Calculated properties

PBEsol gives monoclinic Mg2YGa4 (No. 15) a density of states within about 0.4 eV of the Fermi level of 0.418 states/eV per atom.